Simulation summary

When a freestanding (011)-oriented ZrO2 thin film 4 cation layers thick, cut from the ferroelectric orthorhombic Pca2_1 phase (polar axis c, bare, faces named by its polarization as cut) is calculated with HSE06 on r2SCAN+rVV10 geometries (remark: not checked against measurements), the energy of the crystal that it was cut from relative to the bulk monoclinic (P21/c) phase is 62.7 meV per cation.

We ran optB88-vdW//r2SCAN+rVV10 on the reaction O-H* + Hf(MeCp)2Me(OMe) → O-Hf(MeCp)2(OMe)* + CH4 (Hf(MeCp)2Me(OMe) = methoxo(methyl)bis(methylcyclopentadienyl)hafnium) at a full inhibitor layer of acetic acid (bound by AcOH + OH* → C2H3O2* + H2O; 6.7 per nm²), less one molecule per cell, on amorphous HfO2 surface bearing 6.7 OH groups per nm² (1.19 nm² cell) (remark: not checked against measurements; a lower path may exist; a spectator ligand has slipped on or left its metal; a surface atom is drawn up, over an unknown barrier; an unconfirmed saddle; one patch of a glass that a learned potential made) and found that its transition-state energy (relative to the separated reactants) is 0.72 eV, its activation barrier (from the adsorbed state) is 1.76 eV and its shift of the transition-state energy by the inhibitor (inhibited less uninhibited surface, each at its best site) is 1.37 eV.

We ran optB88-vdW//rev-vdW-DF2 on the dissociation of adsorbed SiI3CH2CHCH2 into adsorbed CH2CHCH2 and SiI3 on the Si-terminated NiSi2(111) surface (remark: not checked against measurements) and found that its reaction energy (each species adsorbed separately) is -0.71 eV.

When the O interstitial in orthorhombic nickel monosilicide (Pnma) is calculated with RPBE (remark: not checked against measurements), the formation energy relative to that of O's most stable site (extreme Ni-rich limit, where a native defect costs no energy) is 0.39 eV, the formation energy relative to that of O's most stable site (extreme Si-rich limit, where a native defect costs no energy) is 1.93 eV and the formation energy relative to that of O's most stable site (chemical potentials midway between their two extremes) is 0.99 eV.

When gaseous Bi(OH)2 (name: dihydroxobismuth) is calculated with ωB97M-V//ωB97X-D3(BJ), the change in the cation's energy on relaxing from the neutral's geometry is -0.47 eV and the change in the anion's energy on relaxing from the neutral's geometry is -0.25 eV.

We ran HSE06 (partly with r2SCAN force constants) + T-matrix and Boltzmann transport on the Cl interstitial in diamond cubic silicon (Fd-3m) (charge +1, no free-carrier scattering, 1e20 defects/cm³) (remark: the same calculation in r2SCAN missed its lab check on dopants that give free carriers; from a small supercell, whose images affect the defect strongly; rough, as an atom is too loosely held to be harmonic) and found that its lattice thermal conductivity at 300 K (with only the defect's force-constant change, as if it had no mass) is 117 W/(m K).

We ran r2SCAN-D4//ωB97X-D3(BJ) on the gas-phase ion-pair formation e⁻ + SnMeCl2 → SnCl2⁻ + CH3⁺ + e⁻ (remark: not checked against measurements) and found that its thermochemical threshold energy at 0 K is 9.41 eV.

When Sn on Al's site in wurtzite AlN (P63mc) (charge +1, atom: N with 3 Al at 1.90 to 1.91 Å and 1 Sn at 2.03 Å, 2.0 Å from the defect) is calculated with r2SCAN ΔSCF (remark: such values missed their lab check), the core-level N 1s binding-energy shift (relative to the perfect crystal) is 0.97 eV, the initial-state part of the N 1s shift (relative to the perfect crystal) is 1.22 eV and the final-state (screening) part of the N 1s shift (relative to the perfect crystal) is -0.25 eV.

We ran optB88-vdW//rev-vdW-DF2 on SiF2I(ads) → SiFI(ads) + F(ads) on Si-terminated NbSi2(10-12) (remark: the same calculation in rev-vdW-DF2 missed its lab check) and found that its activation barrier from the adsorbed reactant is 0.60 eV.

We ran DFT (r2SCAN) on interstitial O in a stack of amorphous Al2O3 between TaN(001) electrodes with 4.8 more O per nm² (2.0 Å from the electrode's outer plane at interface 2, 8.0×10¹³ per cm²) (remark: one site in one model; the defect moves or rebonds away from this site) and found that its number of Bader electrons that the electrode gains from the defect is -0.77, its length of the O atom's shortest bond, to Ta is 1.77 Å and its Bader charge of the O atom is -1.19 e.

When Gd-doped wurtzite GaN with Gd on 8.33% of cation sites ((0001) film at +2% biaxial strain, one quasi-random Ga44Gd4N48 cell) is calculated with r2SCAN+rVV10, the volume per cation site is 24.30 Å³, the c/a ratio is 1.562, the mean internal parameter u is 0.3850 and the mean in-plane stress (positive if tensile) is 7.2 GPa.

We ran transition-state theory on rev-vdW-DF2//r2SCAN+rVV10 on the reaction Ru(EtCp)2 → Ru(EtCp)* + EtCp* (Ru(EtCp)2 = bis(ethylcyclopentadienyl)ruthenium) at a full inhibitor layer of butylamine (bound by BuNH2 → C4H10N* + ½ H2; 6.1 per nm²), less one molecule per cell, on clean (111) surface of copper (1.48 nm² cell, gas at 10 Pa) (remark: not checked against measurements; from a constrained structure, not a true saddle; the inhibitors move aside, over an unknown barrier; with estimated vibrations) and found that its log10 of the rate constant of the reaction from the adsorbed state in s⁻¹ (250 °C) is -47.8.